At the PBEsol level, trigonal Cu1 Ni1 in P3m1, No. 156 (at 8 gigapascals) shows a mean atomic volume of 10.4 Å3/atom.